compound  space group  system  theory  optical absorption coefficient at 589 nm (HSE06 bands) [per μm]  ion-clamped IPA dielectric constant computed on HSE06 bands  Abbe value based on the HSE06 electronic structure
Rh(NO3)3  R-3c  wavelength: 589  HSE06 with independent particles  0  2.81  20.5